{"compound": "aqueous-phase OH⁻-induced scission of the silicon–oxygen bond in Si(OH)3-OPO(OH)2 (a cluster representing phosphorus-doped silica glass)", "system": "3 additional explicit H₂O, etchant at 1 mol L⁻¹, associative reaction path", "method": "PBE0-D3(BJ)/SMD//B3LYP-D4", "remark": "this method missed its lab check; the change with temperature is unreliable", "log10 of the Eyring rate per bond in s⁻¹ (80 °C, 1 mol/L of etchant)": 5.5}